r²SCAN predicts that a substitutional Sn impurity at the Ga site complexed with a substitutional N impurity at the O site in monoclinic Ga2O3 (most stable configuration of each charge state) (remark: not checked against measurements) has an Ω_rel at q = 0 of 9.1 Å3, a rate of change of formation energy with (001) in-plane biaxial tensile strain at charge 0 of -154 meV/% and a formation energy change per unit tensile strain under [100] uniaxial stress, defect charge 0 of -41 meV/%.
HSEsol predicts that a missing Mg atom complexed with a substitutional Al impurity at the Mg site in rock-salt MgO (most stable configuration of each charge state) (remark: not checked against measurements) has an Ω_rel at q = 0 of -2.9 Å3.
DD-r2SCAN predicts that a missing Si atom complexed with a substitutional B impurity at the Si site in zinc-blende SiC (most stable configuration of each charge state) (remark: the spin is unsure; the pair may not be bound; not checked against measurements) has a relaxation volume in charge state -2 with the Fermi level at the valence band maximum of -3.1 Å3, a trace of the relaxation volume tensor for q = -2, EF at the CBM of -2.5 Å3, a lowest (most negative or least positive) strain derivative of the formation energy among defect orientations, (001) biaxial tension, charge state -2, Fermi level at the valence band maximum of 29 meV/%, a maximum dE_f/dε over defect orientations for biaxial tensile strain in the (001) plane, q = -2, EF at the VBM of 77 meV/%, a strain derivative of the defect formation energy for uniaxial stress along [110] (tensile strain positive), charge state -2, EF at the VBM, minimum over defect orientations of 0 meV/% and a max. dE_f/dε over orientations (uniaxial stress ∥ [110], tensile ε > 0, q = -2, EF = E_VBM) of 54 meV/%.
r²SCAN gives a substitutional Y impurity at the Ca site complexed with a substitutional O impurity at the F site in fluorite CaF2 (most stable configuration of each charge state) (remark: not checked against measurements) an Ω_rel at q = 0 of 0.7 Å3, a rate of change of formation energy with (001) in-plane biaxial tensile strain at charge 0 of -5 meV/% and a formation energy change per unit tensile strain under [110] uniaxial stress, defect charge 0 of -1 meV/%.
r²SCAN predicts that a missing O atom complexed with a substitutional Sr impurity at the La site in A-type La2O3 (most stable configuration of each charge state) (remark: not checked against measurements) has a relaxation volume in charge state +1 with the Fermi level at the valence band maximum of 1.2 Å3, a trace of the relaxation volume tensor for q = +1, EF at the CBM of 1.5 Å3, a formation energy shift per percent of tensile biaxial (001) strain, q = +1, at EF = EV of 18 meV/% and a rate of change of formation energy with axial tensile strain, stress applied along [100] only, charge +1, electron chemical potential at the valence band maximum of 3 meV/%.
r²SCAN predicts that a substitutional Zr impurity at the Si site complexed with a substitutional Zr impurity at the Si site in alpha-quartz SiO2 (most stable configuration of each charge state) (remark: depends on the cell's size; not checked against measurements) has a relaxation volume in charge state +1 with the Fermi level at the valence band maximum of 19.2 Å3 and a trace of the relaxation volume tensor for q = +1, EF at the CBM of 34.1 Å3.
r²SCAN predicts that a substitutional F impurity at the O site complexed with a substitutional F impurity at the O site in sinoite (Si2N2O) (most stable configuration of each charge state) (remark: the pair may not be bound; not checked against measurements) has a relaxation volume in charge state +2 with the Fermi level at the valence band maximum of -2.5 Å3, a trace of the relaxation volume tensor for q = +2, EF at the CBM of 18.8 Å3, a formation energy shift per percent of tensile biaxial (001) strain, q = +2, at EF = EV of 74 meV/% and a rate of change of formation energy with axial tensile strain, stress applied along [100] only, charge +2, electron chemical potential at the valence band maximum of 101 meV/%.
HSE predicts that a substitutional S impurity at the N site complexed with a substitutional Li impurity at the Al site in wurtzite AlN (space group P6_3mc) (most stable configuration of each charge state) (remark: not checked against measurements) has an Ω_rel at q = 0 of 12.9 Å3, a rate of change of formation energy with (001) in-plane biaxial tensile strain at charge 0 of -301 meV/%, a minimum ∂E_form/∂ε over orientations, uniaxial tension along [100] with lateral relaxation, charge state 0 of -114 meV/% and a dE_f/dε for uniaxial stress ∥ [100] (ε > 0 in tension, q = 0, max. over orientations) of -103 meV/%.
r²SCAN predicts that a substitutional Ti impurity at the Si site complexed with a substitutional P impurity at the Si site in β-Si3N4 (space group P6_3/m) (most stable configuration of each charge state) (remark: not checked against measurements) has a relaxation volume in charge state +1 with the Fermi level at the valence band maximum of 3.8 Å3, a trace of the relaxation volume tensor for q = +1, EF at the CBM of 6.1 Å3, a formation energy shift per percent of tensile biaxial (001) strain, q = +1, at EF = EV of -39 meV/%, a strain derivative of the defect formation energy for uniaxial stress along [100] (tensile strain positive), charge state +1, EF at the VBM, minimum over defect orientations of -33 meV/% and a max. dE_f/dε over orientations (uniaxial stress ∥ [100], tensile ε > 0, q = +1, EF = E_VBM) of 4 meV/%.
r²SCAN predicts that a missing Ga atom complexed with a substitutional N impurity at the P site in 3C-GaP (most stable configuration of each charge state) (remark: not checked against measurements) has a relaxation volume in charge state -3 with the Fermi level at the valence band maximum of -24.7 Å3, a trace of the relaxation volume tensor for q = -3, EF at the CBM of -15.5 Å3, a formation energy shift per percent of tensile biaxial (001) strain, q = -3, at EF = EV of 155 meV/%, a strain derivative of the defect formation energy for uniaxial stress along [110] (tensile strain positive), charge state -3, EF at the VBM, minimum over defect orientations of 53 meV/% and a max. dE_f/dε over orientations (uniaxial stress ∥ [110], tensile ε > 0, q = -3, EF = E_VBM) of 99 meV/%.
r²SCAN gives a substitutional Pt impurity at the Ga site in CuAu-I ordered InGaAs2 (ordered alloy, lowest-energy configuration for each charge state) (remark: the spin is unsure; not checked against measurements) a relaxation volume in charge state +1 with the Fermi level at the valence band maximum of -1.3 Å3, a trace of the relaxation volume tensor for q = +1, EF at the CBM of 14.1 Å3, a formation energy shift per percent of tensile biaxial (001) strain, q = +1, at EF = EV of -89 meV/%, a minimum strain derivative of the defect formation energy over orientations, uniaxial tension along [100] of the tetragonal cell, charge state +1, Fermi level at the VBM of -107 meV/% and a formation energy change per unit tensile strain under uniaxial stress along [100] (tetragonal axes), highest value over orientations, q = +1, EF at the valence band maximum of 19 meV/%.
DD-r2SCAN predicts that a substitutional Si impurity at the Hf site complexed with a substitutional Ga impurity at the Hf site in hafnium zirconium oxide (HfZrO4) (space group Pc) (ordered alloy, lowest-energy configuration for each charge state) (remark: not checked against measurements) has a relaxation volume in charge state -1 with the Fermi level at the valence band maximum of 2.9 Å3, a trace of the relaxation volume tensor for q = -1, EF at the CBM of 0.8 Å3, a formation energy shift per percent of tensile biaxial (001) strain, q = -1, at EF = EV of -124 meV/% and a rate of change of formation energy with axial tensile strain, stress applied along [100] only, charge -1, electron chemical potential at the valence band maximum of -86 meV/%.
r²SCAN gives a missing Nb atom complexed with interstitial B in niobium silicide (NbSi2) (space group P6_222) (in a hole beside the vacant site) a relaxation volume V_rel calculated with a supercell of 243 lattice sites of 1.9 Å3, a distance from the point-defect atom to the closest silicon atom of 1.99 Å, a distance from the B defect atom to the center of the vacant site of 2.68 Å and a Bader charge on the B point-defect atom of -2.36 e.
r²SCAN gives a substitutional La impurity at the Hf site complexed with a substitutional La impurity at the Hf site in hafnium oxide (HfO2) (space group Pca2_1) (most stable configuration of each charge state) (remark: the pair may not be bound; not checked against measurements) a relaxation volume in charge state -2 with the Fermi level at the valence band maximum of 30.0 Å3, a trace of the relaxation volume tensor for q = -2, EF at the CBM of 26.5 Å3, a formation energy shift per percent of tensile biaxial (001) strain, q = -2, at EF = EV of -529 meV/% and a rate of change of formation energy with axial tensile strain, stress applied along [100] only, charge -2, electron chemical potential at the valence band maximum of -124 meV/%.
HSE predicts that a substitutional Sn impurity at the Ga site complexed with a substitutional Be impurity at the Ga site in ZB GaAs (most stable configuration of each charge state) has an Ω_rel at q = 0 of -2.6 Å3, a biaxial strain coefficient of the defect formation energy ((001) plane, tensile positive), lowest value over all orientations, charge state 0 of 13 meV/%, a maximum dE_f/dε over defect orientations for biaxial tensile strain in the (001) plane, charge state 0 of 15 meV/% and a formation energy change per unit tensile strain under [110] uniaxial stress, defect charge 0 of 7 meV/%.
GGA-PBEsol predicts that interstitial Hf in wurtzite BeO (in the most stable geometry along its diffusion pathway) (remark: a rival form or path lies close; not checked against measurements) has a relaxation volume in charge state +4 with the Fermi level at the valence band maximum of 26.6 Å3 and a trace of the relaxation volume tensor for q = +4, EF at the CBM of 57.4 Å3.
r²SCAN gives Cd on Zn's site next to a vacancy of Zn in zinc-blende ZnS (space group F-43m) (in the lowest form on its migration path) (remark: a rival form or path lies close; not checked against measurements) a relaxation volume in charge state -2 with the Fermi level at the valence band maximum of 0.6 Å3 and a trace of the relaxation volume tensor for q = -2, EF at the CBM of -18.1 Å3.
r²SCAN gives interstitial Ar in IrO2 (space group P42/mnm) (most stable site, Ar next to 6 O and 6 Ir) (remark: rough, from a coarse k-mesh) a relaxation volume of 10.3 Å3.
HSE predicts that a substitutional Zn impurity at the In site complexed with a substitutional F impurity at the O site in bixbyite In2O3 (space group Ia-3) (most stable configuration of each charge state) (remark: not checked against measurements) has an Ω_rel at q = 0 of -2.1 Å3, a biaxial strain coefficient of the defect formation energy ((001) plane, tensile positive), lowest value over all orientations, charge state 0 of 14 meV/%, a maximum dE_f/dε over defect orientations for biaxial tensile strain in the (001) plane, charge state 0 of 32 meV/%, a minimum ∂E_form/∂ε over orientations, uniaxial tension along [110] with lateral relaxation, charge state 0 of -5 meV/% and a dE_f/dε for uniaxial stress ∥ [110] (ε > 0 in tension, q = 0, max. over orientations) of 23 meV/%.
r2SCAN (VASP) gives Zr_C at the ISF on the (111) plane in C (space group Fd-3m) (q = 0) a relaxation volume at a bulk-like site far from the fault plane of 16.3 Å3.
HSE gives interstitial Li complexed with a substitutional Pt atom in diamond cubic Si (space group Fd-3m) (most stable configuration of each charge state) (remark: the spin is unsure) a relaxation volume in charge state -1 with the Fermi level at the valence band maximum of 4.6 Å3, a trace of the relaxation volume tensor for q = -1, EF at the CBM of 7.5 Å3, a lowest (most negative or least positive) strain derivative of the formation energy among defect orientations, (001) biaxial tension, charge state -1, Fermi level at the valence band maximum of -73 meV/%, a maximum dE_f/dε over defect orientations for biaxial tensile strain in the (001) plane, q = -1, EF at the VBM of -17 meV/%, a strain derivative of the defect formation energy for uniaxial stress along [110] (tensile strain positive), charge state -1, EF at the VBM, minimum over defect orientations of -77 meV/% and a max. dE_f/dε over orientations (uniaxial stress ∥ [110], tensile ε > 0, q = -1, EF = E_VBM) of 9 meV/%.
r²SCAN gives a missing Lu atom complexed with interstitial N in intermetallic Al2Lu (space group Fd-3m) a relaxation volume V_rel calculated with a supercell of 192 lattice sites of 4.3 Å3, a distance from the point-defect atom to the closest aluminum atom of 1.89 Å and a distance from the N defect atom to the center of the vacant site of 1.85 Å.
HSE predicts that a substitutional Mn impurity at the Ga site complexed with a substitutional Be impurity at the Ga site in wurtzite GaN (most stable configuration of each charge state) (remark: not checked against measurements) has a relaxation volume in charge state -1 with the Fermi level at the valence band maximum of -5.6 Å3, a trace of the relaxation volume tensor for q = -1, EF at the CBM of -11.7 Å3, a formation energy shift per percent of tensile biaxial (001) strain, q = -1, at EF = EV of 85 meV/%, a strain derivative of the defect formation energy for uniaxial stress along [100] (tensile strain positive), charge state -1, EF at the VBM, minimum over defect orientations of 27 meV/% and a max. dE_f/dε over orientations (uniaxial stress ∥ [100], tensile ε > 0, q = -1, EF = E_VBM) of 33 meV/%.
r²SCAN predicts that a substitutional N impurity at the O site complexed with a substitutional N impurity at the O site in theta-Al2O3 (space group C2/m) (most stable configuration of each charge state) (remark: not checked against measurements) has an Ω_rel at q = 0 of 3.8 Å3, a rate of change of formation energy with (001) in-plane biaxial tensile strain at charge 0 of -239 meV/% and a formation energy change per unit tensile strain under [100] uniaxial stress, defect charge 0 of -120 meV/%.